Computed values

Formula, System, Functional, Remark, Initial-state ΔBE(In 1s) vs. the In mean in the defect-free film [eV], Initial-state In 1s core-level shift (CLS) from the same atom's binding energy in the pristine structure [eV]
amorphous InGaO_x (In/Ga = 3/1), "In atom (with a share of the trapped electrons; neighbours O at 2.24, 2.25, 2.30 and 2.33 Å; nearest metal In at 3.01 Å; 1.65 Å from the defect) at an O vacancy (charge 0; the missing O was bonded to 3 In and 1 Ga; nearest metals In at 1.7 Å, In at 2.0 Å, Ga at 2.4 Å, In at 2.7 Å and In at 3.6 Å)", DFT (r2SCAN), not checked against measurements; a learned potential made the glass; with the core hole its sign may differ, 0.56, 0.29
amorphous In-Ga-Zn oxide (In:Ga:Zn = 3:1:1), "In atom (with a share of the trapped electrons; neighbours O at 2.11, 2.16, 2.16 and 2.20 Å; nearest metal Zn at 2.58 Å; 2.67 Å from the defect) at interstitial H (charge -1; as a hydroxyl; nearest metals Ga at 2.5 Å, In at 2.6 Å, In at 2.7 Å, Zn at 2.8 Å and In at 2.8 Å)", DFT (r2SCAN), "not checked against measurements; a learned potential made the glass; it may ionize in a larger cell; metals trap two of the electrons, and in HSE06 such forms are almost never as stable as charge +1; without the cell's charged background, about 0.2 eV higher per unit of positive charge; with the core hole its sign may differ", 0.15, 0.09
amorphous InZnO_x (In/Zn = 5/1), "In atom (bonded to 5 O; to 6 O without the defect; 2.65 Å from the defect) at an O vacancy (charge 0; the missing O was bonded to 3 In; nearest metals In at 1.5 Å, In at 1.9 Å, In at 2.7 Å, In at 2.8 Å and Zn at 2.9 Å)", DFT (r2SCAN), not checked against measurements; a learned potential made the glass; with the core hole its sign may differ, 0.20, 0.75
amorphous In-Ga oxide (In:Ga = 2:1), "In atom (bonded to 6 O; to 5 O without the defect; 3.56 Å from the defect) at an O vacancy (charge +2; the missing O was bonded to 4 In; nearest metals In at 2.1 Å, In at 2.2 Å, In at 2.4 Å, In at 2.7 Å and In at 3.2 Å)", DFT (r2SCAN), "not checked against measurements; a learned potential made the glass; without the cell's charged background, about 0.2 eV higher per unit of positive charge; with the core hole its sign may differ", -0.39, -0.49
amorphous InZnO_x (In/Zn = 1/3), "In atom (bonded to 5 O; 3.41 Å from the defect) at interstitial H (charge -1; as a hydroxyl; nearest metals Zn at 2.5 Å, Zn at 2.6 Å, Zn at 2.7 Å, Zn at 2.7 Å and Zn at 2.8 Å)", DFT (r2SCAN), "not checked against measurements; a learned potential made the glass; it may ionize in a larger cell; metals trap two of the electrons, and in HSE06 such forms are almost never as stable as charge +1; includes a lasting rearrangement of the glass; without the cell's charged background, about 0.2 eV higher per unit of positive charge; with the core hole its sign may differ", -0.38, -0.04
amorphous InZnO_x (In/Zn = 1/1), "In atom (bonded to 5 O; 3.92 Å from the defect) at an O vacancy with one H 2.2 Å away (charge -1; as H on metal; the missing O was bonded to 2 In and 1 Zn; the metals nearest to the vacant site are In at 1.6 Å, In at 1.8 Å, Zn at 2.3 Å, In at 3.2 Å and In at 3.3 Å)", DFT (r2SCAN), "not checked against measurements; a learned potential made the glass; the structure isn't a minimum in HSE06; it may ionize in a larger cell; metals trap two of the electrons, and in HSE06 such forms are almost never as stable as charge +1; without the cell's charged background, about 0.2 eV higher per unit of positive charge; with the core hole its sign may differ", -0.20, 0.04
a-InGaZnO (In:Ga:Zn = 4:1:1), "In atom (bonded to 4 O and 1 H; to 6 O without the defect; 2.02 Å from the defect) at an O vacancy holding one H (charge -1; as H on metal; the missing O was bonded to 4 In; nearest metals In at 1.8 Å, In at 2.1 Å, In at 2.5 Å, In at 2.5 Å and Ga at 3.4 Å)", DFT (r2SCAN), "not checked against measurements; a learned potential made the glass; it may ionize in a larger cell; metals trap two of the electrons, and in HSE06 such forms are almost never as stable as charge +1; without the cell's charged background, about 0.2 eV higher per unit of positive charge; with the core hole its sign may differ", -0.11, 0.12
a-InGaZnO (In:Ga:Zn = 2:1:1), "In atom (bonded to 5 O; 2.64 Å from the defect) at an O vacancy with one H 3.7 Å away (charge -1; as H on metal; the missing O was bonded to 1 In, 1 Ga and 1 Zn; the metals nearest to the vacant site are In at 2.2 Å, In at 2.6 Å, Ga at 3.3 Å, Zn at 3.6 Å and Ga at 3.8 Å)", DFT (r2SCAN), "not checked against measurements; a learned potential made the glass; it may ionize in a larger cell; metals trap two of the electrons, and in HSE06 such forms are almost never as stable as charge +1; includes a lasting rearrangement of the glass; without the cell's charged background, about 0.2 eV higher per unit of positive charge; with the core hole its sign may differ", 0.06, 0.27